Formula, Space group, System, Functional, Remark, O 1s binding energy shift with respect to the corresponding site in the pristine bulk [eV], ΔEB(O 1s) relative to the perfect-crystal O site average [eV]
InGaZnO₄ (indium gallium zinc oxide), P2/m, "Ta on the Ga site (TaGa), Ga and Zn ordered in rows, charge +2, atom: O with 1 Ta at 1.85 Å and 2 Zn at 2.03 Å, 1.9 Å from the defect", HSE06 ΔSCF on r2SCAN geometries, such values missed their lab check, 1.49, 1.55